Simulation summary

Within PBE0@PBE, the (010) surface plane of Cd₄S₃Se (Cm) (thickness t = 6.4 Å) is found to have a calculated band gap of 3.48 eV.